Simulation summary

c(4×4)α reconstruction of clean GaAs(001), neutral Sb atom on As's site, 1.28 nm² cell
functional: r2SCAN+rVV10
remark: this method missed its lab check
segregation energy from the eighth atomic layer to the sixth atomic layer (negative if favourable): 0.01 eV